Simulation summary

crystal	symmetry	system	method	remark	density of states within about 0.4 eV of the Fermi level [states/eV per atom]
LaCoC2	Amm2	Rh substituting for Co, 1 in 8	HISS	-	0.069
Mg-Ir-Zn compound Mg$_{6}$IrZn	I4/mmm, tetragonal	-	GGA-PBEsol	-	0.320
Ga-Al compound Ga$_{8}$Al$_{3}$	C2/m, monoclinic	-	r2SCAN+SOC	-	0.349
cubic palladium diselenide	-	Pb$_{Pd}$, 1 in 8	GGA-PBEsol	-	0.549
Mg5Y	R32	neutral Mg vacancy (next to 9 Mg and 3 Y), 24-atom cell	LAK	-	0.624
SrIrZn2	R3m	-	GGA-PBEsol	doubtful	0.457
Sc-Ru-Ni compound Sc$_{2}$RuNi	Fm$\bar{3}$m, cubic	Mg$_{Sc}$, 1 in 16	r2SCAN+SOC	-	0.404
V-Cr compound V$_{5}$Cr	Cmmm, orthorhombic	Mn$_{V}$ (site 2 of 3), 20% Mn	HSE	-	0.639